## V₂Te₂O₉ (Fdd2)
r2SCAN results
remark: signs depend on the cell's orientation
piezoelectric stress coefficient e15: -0.28 C/m2
piezoelectric stress coefficient e24: 0.33 C/m2
piezoelectric stress coefficient e31: -0.41 C/m2
piezoelectric stress coefficient e32: -0.49 C/m2
piezoelectric stress coefficient e33: -1.79 C/m2

## BaSr₃Sb₂O (I4mm)
r2SCAN+rVV10 and r2SCAN results
remark: signs depend on the cell's orientation
piezoelectric stress coefficient e15: 0.12 C/m2
piezoelectric stress coefficient e31: 0.13 C/m2
piezoelectric stress coefficient e33: -1.00 C/m2